Relaxed structures from a DFT study of CH3 adsorbed on Si-terminated MnP-type RhSi(011) (axes b < a < c) precovered with 8.8 CH3 per nm²

They can include metastable forms and reference structures, such as a clean host or a free molecule. Learned potentials proposed many of the starting structures, and made any amorphous part.

A slab (C15H45Rh48Si48), relaxed in rev-vdW-DF2 with the first 48 atoms held:
156
Lattice="13.2151 0 0 -5.5688 11.9845 0 0 0 22.5" pbc="T T F"
Si 12.645 1.027 6
Si 5.431 1.414 6
Si 7.949 4.023 6
Si 0.735 4.41 6
Si 3.253 7.019 6
Si 9.255 7.406 6
Si -1.443 10.016 6
Si 4.559 10.403 6
Rh 10.353 0.718 6.726
Rh 1.421 2.201 6.726
Rh 5.657 3.714 6.726
Rh 9.94 5.197 6.726
Rh 0.961 6.71 6.726
Rh 5.244 8.194 6.726
Rh -3.735 9.707 6.726
Rh 0.548 11.19 6.726
Rh 3.475 0.243 6.992
Rh 7.711 1.756 6.992
Rh -1.221 3.239 6.992
Rh 3.015 4.752 6.992
Rh 7.298 6.235 6.992
Rh -1.681 7.748 6.992
Rh 2.602 9.231 6.992
Rh 6.838 10.744 6.992
Si 3.701 2.543 7.718
Si 9.702 2.93 7.718
Si -0.995 5.539 7.718
Si 5.006 5.926 7.718
Si 7.524 8.535 7.718
Si 0.31 8.922 7.718
Si 2.828 11.531 7.718
Si -4.386 11.918 7.718
Si 0.161 2.173 8.795
Si 6.162 2.559 8.795
Si 8.68 5.169 8.795
Si 1.466 5.556 8.795
Si 3.984 8.165 8.795
Si -3.23 8.552 8.795
Si -0.712 11.161 8.795
Si 5.289 11.548 8.795
Rh 6.848 0.35 9.521
Rh 11.084 1.863 9.521
Rh 2.152 3.346 9.521
Rh 6.388 4.859 9.521
Rh -2.544 6.343 9.521
Rh 1.692 7.856 9.521
Rh 5.975 9.339 9.521
Rh -3.004 10.852 9.521
Rh 4.223 1.387 9.747
Rh 8.051 7.374 9.747
Rh 3.358 10.38 9.718
Rh 7.556 11.894 9.739
Rh 8.436 2.916 9.774
Rh -0.437 4.43 9.76
Rh 3.756 5.952 9.775
Rh -0.958 8.917 9.76
Si 9.113 0.706 10.494
Si 1.95 1.06 10.463
Si 4.393 3.715 10.49
Si 10.477 4.066 10.459
Si -0.282 6.739 10.475
Si 5.793 7.074 10.482
Si 8.233 9.699 10.469
Si 1.079 10.06 10.463
Si 5.673 0.4 11.634
Si 6.911 3.756 11.641
Si 9.481 6.373 11.618
Si 4.736 9.333 11.642
Si -2.471 9.78 11.628
Si 11.63 0.806 11.65
Si 0.94 3.351 11.681
Si 2.212 6.767 11.679
Rh -1.39 3.117 12.162
Rh 2.96 4.524 12.225
Rh 2.411 9.103 12.175
Rh 3.378 0.065 12.312
Rh 7.187 6.038 12.289
Rh -1.798 7.565 12.317
Rh 6.696 10.54 12.284
Rh 0.684 1.07 12.382
Rh 7.624 1.572 12.364
Rh 4.969 2.581 12.422
Rh 9.202 4.118 12.424
Rh 8.795 8.591 12.415
Rh -0.188 10.116 12.408
Rh 4.119 11.568 12.441
Rh 0.293 5.504 12.456
Rh 4.438 7.061 12.471
Si 9.945 1.951 13.277
Si 2.683 2.227 13.277
Si 5.118 4.896 13.323
Si -1.927 5.196 13.317
Si 0.449 7.926 13.285
Si 6.544 8.201 13.296
Si -4.259 10.904 13.284
Si 1.885 11.215 13.291
C 8.053 5.426 14.196
C 5.818 11.049 14.206
C -1.368 11.534 14.248
H 8.657 4.472 14.291
C -2.602 8.05 14.272
H -0.876 10.533 14.347
H 4.692 11.09 14.317
C 6.995 2.048 14.373
C 1.115 5.044 14.403
H 2.215 4.981 14.438
H -3.717 8.101 14.358
H 11.788 0.024 14.542
H 5.911 1.898 14.536
C 3.793 7.554 14.483
H 4.942 0.292 14.551
H 7.216 3.094 14.588
H 8.698 6.223 14.57
H 2.853 7.024 14.641
H 3.643 8.629 14.647
H -2.217 9.023 14.586
H 0.703 4.067 14.667
H 7.244 5.243 14.904
H 6.082 10.273 14.921
H -2.309 7.295 15.003
H -2.174 11.508 14.982
H 7.519 1.421 15.096
H 0.802 5.799 15.123
C 10.142 1.888 15.179
C 2.508 2.282 15.18
C 5.027 4.715 15.23
C -1.964 5.05 15.222
H 4.536 7.182 15.187
C 0.438 8.078 15.194
C 6.707 8.144 15.209
C -4.311 10.9 15.198
C 1.932 11.049 15.196
H 11.206 1.971 15.444
H -1.568 4.051 15.448
H 2.186 10.006 15.423
H 1.486 2.018 15.489
H 3.976 4.893 15.503
H 6.724 7.096 15.527
H 7.664 8.592 15.505
H 0.077 9.081 15.456
H 7.879 10.694 15.523
H 9.758 0.958 15.616
H 3.203 1.551 15.62
H 9.611 2.732 15.641
H 2.744 3.264 15.599
H 5.296 3.704 15.562
H 1.429 7.951 15.649
H -3.657 10.142 15.65
H 2.713 11.682 15.636
H -4.035 11.882 15.601
H 10.252 5.134 15.667
H -1.302 5.771 15.716
H -0.247 7.357 15.657
H 0.98 11.287 15.693
H 5.621 5.436 15.806
H 5.906 8.639 15.772

A slab (C15H45Rh48Si48), relaxed in rev-vdW-DF2 with the first 48 atoms held:
156
Lattice="13.2151 0 0 -5.5688 11.9845 0 0 0 22.5" pbc="T T F"
Si 12.645 1.027 6
Si 5.431 1.414 6
Si 7.949 4.023 6
Si 0.735 4.41 6
Si 3.253 7.019 6
Si 9.255 7.406 6
Si -1.443 10.016 6
Si 4.559 10.403 6
Rh 10.353 0.718 6.726
Rh 1.421 2.201 6.726
Rh 5.657 3.714 6.726
Rh 9.94 5.197 6.726
Rh 0.961 6.71 6.726
Rh 5.244 8.194 6.726
Rh -3.735 9.707 6.726
Rh 0.548 11.19 6.726
Rh 3.475 0.243 6.992
Rh 7.711 1.756 6.992
Rh -1.221 3.239 6.992
Rh 3.015 4.752 6.992
Rh 7.298 6.235 6.992
Rh -1.681 7.748 6.992
Rh 2.602 9.231 6.992
Rh 6.838 10.744 6.992
Si 3.701 2.543 7.718
Si 9.702 2.93 7.718
Si -0.995 5.539 7.718
Si 5.006 5.926 7.718
Si 7.524 8.535 7.718
Si 0.31 8.922 7.718
Si 2.828 11.531 7.718
Si -4.386 11.918 7.718
Si 0.161 2.173 8.795
Si 6.162 2.559 8.795
Si 8.68 5.169 8.795
Si 1.466 5.556 8.795
Si 3.984 8.165 8.795
Si -3.23 8.552 8.795
Si -0.712 11.161 8.795
Si 5.289 11.548 8.795
Rh 6.848 0.35 9.521
Rh 11.084 1.863 9.521
Rh 2.152 3.346 9.521
Rh 6.388 4.859 9.521
Rh -2.544 6.343 9.521
Rh 1.692 7.856 9.521
Rh 5.975 9.339 9.521
Rh -3.004 10.852 9.521
Rh 4.226 1.385 9.71
Rh 8.039 7.371 9.741
Rh 8.435 2.916 9.765
Rh -0.475 4.383 9.764
Rh 3.737 5.907 9.761
Rh -0.929 8.961 9.762
Rh 3.355 10.374 9.753
Rh 7.558 11.905 9.751
Si 9.103 0.717 10.476
Si 1.943 1.065 10.466
Si 4.412 3.695 10.485
Si 10.46 4.068 10.49
Si -0.294 6.72 10.461
Si 5.762 7.062 10.475
Si 8.227 9.707 10.463
Si 1.1 10.074 10.476
Si 5.618 0.362 11.634
Si 11.616 0.825 11.641
Si 0.936 3.365 11.628
Si 6.919 3.78 11.617
Si 2.223 6.776 11.614
Si 4.782 9.392 11.621
Si 9.487 6.407 11.652
Si -2.482 9.768 11.69
Rh 3.3 0.129 12.168
Rh -1.721 7.551 12.166
Rh 7.554 1.562 12.31
Rh 2.88 4.563 12.304
Rh 7.191 6.049 12.298
Rh 2.496 9.034 12.295
Rh 6.71 10.592 12.32
Rh 0.686 1.109 12.42
Rh -1.337 3.087 12.357
Rh 9.199 4.115 12.433
Rh 0.291 5.589 12.419
Rh 4.523 7.112 12.439
Rh 8.772 8.584 12.391
Rh 4.089 11.608 12.42
Rh 4.973 2.605 12.459
Rh -0.255 10.071 12.461
Si 9.829 1.943 13.304
Si 2.729 2.216 13.287
Si 5.133 4.933 13.297
Si -1.982 5.348 13.275
Si 0.385 7.921 13.322
Si 6.561 8.249 13.288
Si -4.216 10.89 13.272
Si 1.849 11.2 13.303
C 6.657 2.052 14.227
C 1.986 5.054 14.221
C 8.021 5.478 14.222
C 3.316 8.393 14.214
H 5.53 2.095 14.336
C -0.585 2.705 14.35
H 8.589 4.505 14.317
H 0.87 5.2 14.298
H 3.926 7.442 14.307
C 5.943 11.1 14.273
H 4.833 11.06 14.391
H 11.828 0.126 14.536
H -0.285 1.653 14.527
H 0.288 3.327 14.544
C -0.908 10.58 14.463
H 7.058 3.004 14.581
H 2.435 5.976 14.596
H 8.699 6.267 14.56
H 3.95 9.191 14.605
H -1.798 9.972 14.641
H -1.146 11.643 14.597
H 6.916 1.269 14.937
H 2.163 4.243 14.93
H 7.215 5.349 14.944
H 2.497 8.2 14.908
H 6.332 10.402 15.013
H -1.356 2.946 15.083
C 9.766 1.902 15.217
C 2.774 2.054 15.196
C 5.056 4.896 15.213
C -2.116 5.5 15.177
C 0.293 7.784 15.23
C 6.577 8.191 15.202
H -0.131 10.296 15.169
C -4.083 10.79 15.177
C 2.037 11.126 15.216
H 3.3 1.112 15.405
H -2.462 6.509 15.444
H 8.768 1.585 15.534
H 4.018 4.704 15.503
H 6.79 7.167 15.523
H -0.777 7.858 15.47
H -3.977 9.749 15.517
H 2.017 10.076 15.527
H 3.02 11.527 15.494
H 1.775 1.985 15.649
H 9.936 2.903 15.637
H 10.401 4.777 15.617
H -1.129 5.35 15.637
H 5.333 5.865 15.65
H 0.666 6.831 15.623
H 7.377 8.826 15.606
H -4.999 11.21 15.62
H -3.232 11.358 15.563
H 10.5 1.22 15.666
H 3.339 2.852 15.693
H 5.678 4.115 15.672
H 5.627 8.498 15.661
H 0.796 8.595 15.77
H 1.274 11.651 15.802

A slab (C15H45Rh48Si48), relaxed in rev-vdW-DF2 with the first 48 atoms held:
156
Lattice="13.2151 0 0 -5.5688 11.9845 0 0 0 22.5" pbc="T T F"
Si 12.645 1.027 6
Si 5.431 1.414 6
Si 7.949 4.023 6
Si 0.735 4.41 6
Si 3.253 7.019 6
Si 9.255 7.406 6
Si -1.443 10.016 6
Si 4.559 10.403 6
Rh 10.353 0.718 6.726
Rh 1.421 2.201 6.726
Rh 5.657 3.714 6.726
Rh 9.94 5.197 6.726
Rh 0.961 6.71 6.726
Rh 5.244 8.194 6.726
Rh -3.735 9.707 6.726
Rh 0.548 11.19 6.726
Rh 3.475 0.243 6.992
Rh 7.711 1.756 6.992
Rh -1.221 3.239 6.992
Rh 3.015 4.752 6.992
Rh 7.298 6.235 6.992
Rh -1.681 7.748 6.992
Rh 2.602 9.231 6.992
Rh 6.838 10.744 6.992
Si 3.701 2.543 7.718
Si 9.702 2.93 7.718
Si -0.995 5.539 7.718
Si 5.006 5.926 7.718
Si 7.524 8.535 7.718
Si 0.31 8.922 7.718
Si 2.828 11.531 7.718
Si -4.386 11.918 7.718
Si 0.161 2.173 8.795
Si 6.162 2.559 8.795
Si 8.68 5.169 8.795
Si 1.466 5.556 8.795
Si 3.984 8.165 8.795
Si -3.23 8.552 8.795
Si -0.712 11.161 8.795
Si 5.289 11.548 8.795
Rh 6.848 0.35 9.521
Rh 11.084 1.863 9.521
Rh 2.152 3.346 9.521
Rh 6.388 4.859 9.521
Rh -2.544 6.343 9.521
Rh 1.692 7.856 9.521
Rh 5.975 9.339 9.521
Rh -3.004 10.852 9.521
Rh 4.228 1.382 9.747
Rh -0.465 4.388 9.718
Rh 3.733 5.902 9.739
Rh 8.046 7.38 9.747
Rh 8.434 2.925 9.76
Rh -0.956 8.908 9.774
Rh 3.386 10.422 9.76
Rh 7.58 11.944 9.775
Si 9.11 0.747 10.475
Si 1.97 1.082 10.482
Si 4.41 3.707 10.469
Si 10.471 4.068 10.463
Si -0.279 6.698 10.494
Si 5.773 7.052 10.463
Si 8.216 9.708 10.491
Si 1.085 10.058 10.459
Si 5.658 0.38 11.618
Si 0.913 3.341 11.642
Si 6.921 3.788 11.628
Si 9.496 6.392 11.634
Si -2.481 9.748 11.641
Si 11.604 0.775 11.679
Si 2.239 6.798 11.65
Si 4.763 9.343 11.681
Rh -1.412 3.111 12.175
Rh 2.433 9.11 12.162
Rh 6.783 10.516 12.225
Rh 3.364 0.046 12.289
Rh 7.594 1.572 12.317
Rh 2.873 4.547 12.284
Rh 7.202 6.058 12.312
Rh 4.972 2.598 12.415
Rh 9.204 4.123 12.408
Rh 0.296 5.576 12.441
Rh 4.508 7.063 12.382
Rh -1.768 7.564 12.364
Rh 8.792 8.573 12.422
Rh -0.19 10.11 12.424
Rh 0.614 1.069 12.471
Rh 4.116 11.496 12.456
Si 9.841 1.934 13.285
Si 2.72 2.208 13.296
Si 5.133 4.911 13.284
Si -1.938 5.223 13.291
Si 0.553 7.943 13.277
Si 6.506 8.219 13.277
Si -4.274 10.888 13.323
Si 1.897 11.188 13.317
C 1.995 5.057 14.206
C 8.024 5.542 14.248
C -1.339 11.418 14.196
C 6.79 2.058 14.272
H 8.516 4.541 14.347
H 0.869 5.098 14.317
H -0.735 10.465 14.291
H 5.675 2.109 14.357
C -2.396 8.04 14.373
C 4.939 11.036 14.402
H 6.039 10.974 14.438
C -0.03 1.562 14.483
H 2.396 6.016 14.543
H -3.48 7.89 14.536
H 4.875 0.231 14.57
H 12.244 1.031 14.641
H -0.181 2.637 14.647
H 7.175 3.031 14.585
H 8.765 6.284 14.551
H -2.176 9.086 14.588
H 4.527 10.058 14.666
H 2.258 4.28 14.921
H -2.148 11.235 14.904
H 7.083 1.303 15.003
H 7.218 5.517 14.982
H -1.871 7.414 15.096
H 4.625 11.79 15.124
H 0.712 1.189 15.188
C 9.83 2.085 15.194
C 2.884 2.152 15.209
C 5.081 4.907 15.197
C -1.891 5.057 15.196
C 0.751 7.88 15.179
C 6.332 8.274 15.18
C -4.365 10.707 15.23
C 1.859 11.043 15.222
H -1.637 4.014 15.423
H 1.814 7.964 15.444
H 2.255 10.043 15.448
H 2.9 1.104 15.527
H 3.841 2.599 15.505
H 9.469 3.089 15.456
H 4.056 4.7 15.523
H 5.31 8.009 15.489
H 7.799 10.885 15.503
H 10.821 1.958 15.649
H 5.736 4.149 15.649
H -1.109 5.69 15.636
H 5.356 5.89 15.601
H 0.367 6.95 15.616
H 7.028 7.544 15.62
H 0.219 8.724 15.641
H 6.566 9.257 15.599
H -4.096 9.696 15.561
H 9.145 1.365 15.657
H 10.373 5.295 15.693
H 0.859 11.127 15.667
H 2.521 11.764 15.717
H 2.083 2.647 15.772
H -3.771 11.428 15.806

A slab (C15H45Rh48Si48), relaxed in rev-vdW-DF2 with the first 48 atoms held:
156
Lattice="13.2151 0 0 -5.5688 11.9845 0 0 0 22.5" pbc="T T F"
Si 12.645 1.027 6
Si 5.431 1.414 6
Si 7.949 4.023 6
Si 0.735 4.41 6
Si 3.253 7.019 6
Si 9.255 7.406 6
Si -1.443 10.016 6
Si 4.559 10.403 6
Rh 10.353 0.718 6.726
Rh 1.421 2.201 6.726
Rh 5.657 3.714 6.726
Rh 9.94 5.197 6.726
Rh 0.961 6.71 6.726
Rh 5.244 8.194 6.726
Rh -3.735 9.707 6.726
Rh 0.548 11.19 6.726
Rh 3.475 0.243 6.992
Rh 7.711 1.756 6.992
Rh -1.221 3.239 6.992
Rh 3.015 4.752 6.992
Rh 7.298 6.235 6.992
Rh -1.681 7.748 6.992
Rh 2.602 9.231 6.992
Rh 6.838 10.744 6.992
Si 3.701 2.543 7.718
Si 9.702 2.93 7.718
Si -0.995 5.539 7.718
Si 5.006 5.926 7.718
Si 7.524 8.535 7.718
Si 0.31 8.922 7.718
Si 2.828 11.531 7.718
Si -4.386 11.918 7.718
Si 0.161 2.173 8.795
Si 6.162 2.559 8.795
Si 8.68 5.169 8.795
Si 1.466 5.556 8.795
Si 3.984 8.165 8.795
Si -3.23 8.552 8.795
Si -0.712 11.161 8.795
Si 5.289 11.548 8.795
Rh 6.848 0.35 9.521
Rh 11.084 1.863 9.521
Rh 2.152 3.346 9.521
Rh 6.388 4.859 9.521
Rh -2.544 6.343 9.521
Rh 1.692 7.856 9.521
Rh 5.975 9.339 9.521
Rh -3.004 10.852 9.521
Rh 4.226 1.385 9.709
Rh 8.039 7.371 9.741
Rh 8.435 2.917 9.765
Rh -0.475 4.384 9.764
Rh 3.737 5.907 9.762
Rh -0.928 8.962 9.763
Rh 3.356 10.374 9.753
Rh 7.559 11.905 9.751
Si 9.103 0.717 10.476
Si 1.942 1.065 10.467
Si 4.412 3.695 10.485
Si 10.461 4.068 10.489
Si -0.294 6.72 10.461
Si 5.762 7.062 10.475
Si 8.227 9.706 10.463
Si 1.1 10.074 10.476
Si 5.618 0.362 11.633
Si 11.617 0.825 11.64
Si 0.937 3.366 11.628
Si 6.919 3.781 11.617
Si 2.224 6.776 11.614
Si 4.783 9.392 11.622
Si 9.488 6.407 11.653
Si -2.482 9.768 11.69
Rh 3.3 0.129 12.168
Rh -1.72 7.551 12.168
Rh 7.554 1.562 12.31
Rh 2.881 4.564 12.305
Rh 7.192 6.049 12.299
Rh 2.497 9.034 12.296
Rh 6.71 10.592 12.321
Rh 0.687 1.11 12.423
Rh -1.336 3.087 12.356
Rh 9.199 4.116 12.433
Rh 0.292 5.59 12.419
Rh 4.524 7.113 12.439
Rh 8.773 8.584 12.391
Rh 4.09 11.608 12.422
Rh 4.974 2.606 12.459
Rh -0.254 10.072 12.461
Si 9.829 1.944 13.304
Si 2.731 2.216 13.288
Si 5.134 4.934 13.298
Si -1.98 5.347 13.276
Si 0.386 7.922 13.323
Si 6.562 8.249 13.29
Si -4.216 10.889 13.272
Si 1.849 11.201 13.304
C 6.652 2.051 14.225
C 1.986 5.056 14.221
C 8.025 5.474 14.221
C 3.319 8.394 14.214
H 5.525 2.096 14.333
C -0.578 2.695 14.346
H 8.592 4.5 14.316
H 0.87 5.2 14.298
H 3.926 7.441 14.307
C 5.934 11.103 14.27
H 4.822 11.075 14.384
H 11.829 0.124 14.54
H -0.261 1.645 14.516
H 0.284 3.329 14.547
C -0.91 10.585 14.461
H 7.054 3.001 14.581
H 2.433 5.978 14.596
H 8.704 6.262 14.559
H 3.955 9.191 14.605
H -1.802 9.98 14.637
H -1.144 11.649 14.593
H 6.907 1.266 14.934
H 2.165 4.244 14.93
H 7.219 5.345 14.943
H 2.5 8.203 14.91
H 6.307 10.396 15.01
H -1.354 2.915 15.081
C 9.763 1.908 15.218
C 2.776 2.058 15.197
C 5.059 4.902 15.215
C -2.109 5.495 15.178
C 0.295 7.789 15.231
C 6.582 8.191 15.203
H -0.136 10.3 15.169
C -4.084 10.782 15.176
C 2.037 11.131 15.216
H 3.295 1.112 15.409
H -2.447 6.506 15.449
H 8.758 1.614 15.534
H 4.019 4.723 15.508
H 6.816 7.171 15.523
H -0.775 7.864 15.473
H -3.955 9.741 15.509
H 2.033 10.082 15.53
H 3.013 11.548 15.496
H 9.954 2.905 15.637
H 10.405 4.775 15.618
H -1.121 5.337 15.635
H 5.348 5.867 15.649
H 0.668 6.836 15.626
H 7.371 8.841 15.606
H -5.011 11.177 15.619
H -3.247 11.367 15.568
H 10.481 1.21 15.669
H 1.778 2.001 15.653
H 3.35 2.854 15.689
H 5.672 4.114 15.673
H 5.628 8.48 15.664
H 0.799 8.601 15.768
H 1.264 11.645 15.801

A slab (C15H45Rh48Si48), relaxed in rev-vdW-DF2 with the first 48 atoms held:
156
Lattice="13.2151 0 0 -5.5688 11.9845 0 0 0 22.5" pbc="T T F"
Si 12.645 1.027 6
Si 5.431 1.414 6
Si 7.949 4.023 6
Si 0.735 4.41 6
Si 3.253 7.019 6
Si 9.255 7.406 6
Si -1.443 10.016 6
Si 4.559 10.403 6
Rh 10.353 0.718 6.726
Rh 1.421 2.201 6.726
Rh 5.657 3.714 6.726
Rh 9.94 5.197 6.726
Rh 0.961 6.71 6.726
Rh 5.244 8.194 6.726
Rh -3.735 9.707 6.726
Rh 0.548 11.19 6.726
Rh 3.475 0.243 6.992
Rh 7.711 1.756 6.992
Rh -1.221 3.239 6.992
Rh 3.015 4.752 6.992
Rh 7.298 6.235 6.992
Rh -1.681 7.748 6.992
Rh 2.602 9.231 6.992
Rh 6.838 10.744 6.992
Si 3.701 2.543 7.718
Si 9.702 2.93 7.718
Si -0.995 5.539 7.718
Si 5.006 5.926 7.718
Si 7.524 8.535 7.718
Si 0.31 8.922 7.718
Si 2.828 11.531 7.718
Si -4.386 11.918 7.718
Si 0.161 2.173 8.795
Si 6.162 2.559 8.795
Si 8.68 5.169 8.795
Si 1.466 5.556 8.795
Si 3.984 8.165 8.795
Si -3.23 8.552 8.795
Si -0.712 11.161 8.795
Si 5.289 11.548 8.795
Rh 6.848 0.35 9.521
Rh 11.084 1.863 9.521
Rh 2.152 3.346 9.521
Rh 6.388 4.859 9.521
Rh -2.544 6.343 9.521
Rh 1.692 7.856 9.521
Rh 5.975 9.339 9.521
Rh -3.004 10.852 9.521
Rh -0.469 4.378 9.708
Rh 4.229 1.387 9.759
Rh 8.431 2.922 9.754
Rh 3.762 5.962 9.767
Rh 8.052 7.384 9.754
Rh -0.956 8.911 9.758
Rh 3.377 10.408 9.769
Rh 7.579 11.945 9.765
Si 9.105 0.741 10.484
Si 1.965 1.089 10.484
Si 4.402 3.721 10.461
Si 10.466 4.065 10.46
Si -0.292 6.704 10.466
Si 5.793 7.075 10.475
Si 8.221 9.717 10.479
Si 1.077 10.049 10.491
Si 5.639 0.365 11.632
Si 6.903 3.784 11.624
Si 9.467 6.378 11.621
Si -2.473 9.79 11.637
Si 11.583 0.752 11.675
Si 0.927 3.364 11.688
Si 2.202 6.745 11.684
Si 4.753 9.342 11.673
Rh -1.422 3.104 12.17
Rh 2.955 4.514 12.165
Rh 2.405 9.085 12.211
Rh 6.782 10.495 12.21
Rh 3.346 0.081 12.33
Rh 7.589 1.568 12.311
Rh 7.173 6.057 12.305
Rh -1.801 7.568 12.319
Rh 0.579 1.073 12.45
Rh 4.983 2.585 12.412
Rh 9.187 4.12 12.404
Rh 0.252 5.56 12.385
Rh 8.812 8.583 12.408
Rh -0.198 10.097 12.439
Rh 4.419 7.065 12.453
Rh 4.101 11.487 12.475
Si 9.819 1.926 13.287
Si 2.687 2.302 13.282
Si 5.077 4.92 13.315
Si -1.963 5.212 13.269
Si 0.459 7.869 13.279
Si 6.548 8.218 13.285
Si -4.28 10.921 13.322
Si 1.862 11.201 13.33
C 6.741 2.09 14.244
H 5.623 2.169 14.329
H 8.5 4.535 14.336
C 7.983 5.524 14.252
C -2.587 8.048 14.274
C -1.431 11.591 14.288
C -0.137 1.603 14.422
C 3.669 7.589 14.411
H -3.699 8.095 14.358
H 3.14 8.554 14.443
H -0.996 10.566 14.4
H -0.362 2.671 14.547
C 4.871 11.037 14.451
H 5.969 11.07 14.517
H 4.919 0.317 14.559
H 12.179 1.014 14.604
H 7.144 3.051 14.57
H 8.702 6.28 14.574
H -2.206 9.021 14.59
H 2.958 6.798 14.666
H 4.541 10.023 14.683
H 6.997 1.323 14.975
H 7.174 5.461 14.981
H -2.287 7.288 14.997
H -2.227 11.639 15.032
H 0.627 1.323 15.143
H 4.48 7.622 15.138
C 9.796 2.089 15.195
C 2.713 2.444 15.181
C 4.992 4.851 15.221
C -1.88 5.07 15.174
C 0.58 7.716 15.181
C 6.694 8.278 15.191
C -4.357 10.794 15.23
C 1.789 11.047 15.237
H 4.459 11.737 15.178
H 9.473 3.107 15.448
H -1.596 4.037 15.414
H 7.757 8.38 15.446
H 3.736 2.677 15.5
H 2.054 3.258 15.521
H 3.923 4.813 15.472
H 0.796 6.679 15.478
H 2.32 10.118 15.49
H 7.798 10.71 15.504
H 9.073 1.397 15.643
H -1.11 5.734 15.589
H -0.381 8.011 15.625
H 1.359 8.356 15.607
H 6.158 9.124 15.639
H -3.829 9.919 15.631
H 0.765 10.971 15.626
H 2.417 1.521 15.693
H 10.772 1.919 15.666
H 5.488 3.978 15.665
H 10.381 5.28 15.68
H 5.395 5.753 15.696
H 6.337 7.355 15.661
H -3.967 11.684 15.738
H 2.306 11.851 15.776

A slab (C15H45Rh48Si48), relaxed in rev-vdW-DF2 with the first 48 atoms held:
156
Lattice="13.2151 0 0 -5.5688 11.9845 0 0 0 22.5" pbc="T T F"
Si 12.645 1.027 6
Si 5.431 1.414 6
Si 7.949 4.023 6
Si 0.735 4.41 6
Si 3.253 7.019 6
Si 9.255 7.406 6
Si -1.443 10.016 6
Si 4.559 10.403 6
Rh 10.353 0.718 6.726
Rh 1.421 2.201 6.726
Rh 5.657 3.714 6.726
Rh 9.94 5.197 6.726
Rh 0.961 6.71 6.726
Rh 5.244 8.194 6.726
Rh -3.735 9.707 6.726
Rh 0.548 11.19 6.726
Rh 3.475 0.243 6.992
Rh 7.711 1.756 6.992
Rh -1.221 3.239 6.992
Rh 3.015 4.752 6.992
Rh 7.298 6.235 6.992
Rh -1.681 7.748 6.992
Rh 2.602 9.231 6.992
Rh 6.838 10.744 6.992
Si 3.701 2.543 7.718
Si 9.702 2.93 7.718
Si -0.995 5.539 7.718
Si 5.006 5.926 7.718
Si 7.524 8.535 7.718
Si 0.31 8.922 7.718
Si 2.828 11.531 7.718
Si -4.386 11.918 7.718
Si 0.161 2.173 8.795
Si 6.162 2.559 8.795
Si 8.68 5.169 8.795
Si 1.466 5.556 8.795
Si 3.984 8.165 8.795
Si -3.23 8.552 8.795
Si -0.712 11.161 8.795
Si 5.289 11.548 8.795
Rh 6.848 0.35 9.521
Rh 11.084 1.863 9.521
Rh 2.152 3.346 9.521
Rh 6.388 4.859 9.521
Rh -2.544 6.343 9.521
Rh 1.692 7.856 9.521
Rh 5.975 9.339 9.521
Rh -3.004 10.852 9.521
Rh 4.233 1.39 9.697
Rh -0.964 8.898 9.733
Rh 3.351 10.371 9.745
Rh 8.433 2.912 9.751
Rh -0.476 4.38 9.753
Rh 3.737 5.905 9.755
Rh 8.044 7.378 9.758
Rh 7.558 11.902 9.759
Si 1.948 1.069 10.447
Si 9.103 0.713 10.476
Si 4.411 3.701 10.477
Si 10.462 4.062 10.477
Si -0.284 6.708 10.47
Si 5.769 7.059 10.476
Si 8.233 9.704 10.485
Si 1.079 10.055 10.453
Si 11.604 0.787 11.644
Si 0.955 3.379 11.615
Si 6.926 3.8 11.622
Si 9.482 6.389 11.631
Si 2.251 6.8 11.631
Si 4.801 9.393 11.647
Si -2.461 9.806 11.646
Si 5.631 0.384 11.653
Rh 3.325 0.141 12.135
Rh 7.581 1.599 12.301
Rh -1.316 3.058 12.315
Rh 2.882 4.579 12.309
Rh 7.213 6.05 12.325
Rh -1.793 7.587 12.308
Rh 2.517 9.066 12.321
Rh 0.697 1.121 12.408
Rh 4.975 2.619 12.427
Rh 9.229 4.102 12.429
Rh 0.28 5.6 12.415
Rh 4.547 7.099 12.419
Rh 8.8 8.603 12.426
Rh -0.185 10.066 12.361
Rh 6.736 10.593 12.354
Rh 4.062 11.592 12.421
Si 9.856 1.904 13.297
Si 2.764 2.202 13.28
Si 5.146 4.922 13.301
Si -1.965 5.26 13.29
Si 0.49 7.915 13.279
Si 6.558 8.26 13.308
Si -4.141 10.947 13.266
Si 1.754 11.262 13.271
C -0.439 2.624 14.25
C 2.04 5.054 14.247
C 6.852 2.141 14.262
H 8.594 4.564 14.349
H 0.933 5.233 14.32
C 8.038 5.537 14.257
C -2.455 8.195 14.27
C 3.298 8.755 14.306
H -0.011 1.603 14.394
H 5.755 1.999 14.418
H -3.561 8.175 14.422
C 6.157 11.142 14.357
H 11.937 0.213 14.523
H 7.101 3.179 14.48
H 0.352 3.336 14.482
H 3.578 7.701 14.518
H -2.116 9.216 14.47
H 4.184 9.369 14.457
H 2.51 5.965 14.623
H 8.73 6.319 14.575
H 5.082 10.987 14.565
H 7.332 1.505 15.003
H -1.221 2.716 15.001
H 2.21 4.235 14.951
H 7.236 5.444 14.988
H -2.037 7.527 15.02
H 2.55 9.044 15.045
H 6.72 10.553 15.082
C 1.304 11.233 15.13
C 9.803 1.706 15.209
C 2.849 2.026 15.183
C 5.065 4.884 15.217
C -2.09 5.122 15.202
C 0.457 7.732 15.187
C 6.542 8.212 15.221
C -3.938 10.912 15.168
H 0.404 11.843 15.293
H 9.23 0.799 15.441
H 3.28 1.03 15.355
H 10.634 4.174 15.449
H 1.06 10.209 15.425
H -2.875 11.007 15.43
H 4.059 4.572 15.51
H -0.164 6.87 15.451
H 3.524 2.756 15.646
H 5.218 5.884 15.644
H 6.573 7.173 15.56
H 1.443 7.573 15.634
H 7.437 8.706 15.626
H -4.315 9.986 15.62
H -4.473 11.761 15.617
H 10.78 1.587 15.689
H 1.875 2.068 15.693
H 9.288 2.558 15.678
H 5.775 4.188 15.682
H -1.09 5.101 15.66
H -2.672 5.917 15.682
H 0 8.616 15.656
H 5.66 8.689 15.666
H 2.095 11.594 15.806
